DFT results

formula & symmetry & case & theory & result \\
\hline
titanium chloride TiCl$_2$ & R3m, no. 160 & two-dimensional (2D) nanosheet, 4L & DFT (LDA) & conduction-band effective mass 1.30 m_e \\
Ti2PtPd & Cmmm & neutral Pt-on-Ti antisite, 32-atom cell & DFT (r2SCAN) & average nearest-neighbor outward relaxation at the defect site -0.019 angstrom; maximum atomic displacement in the host lattice 0.135 angstrom \\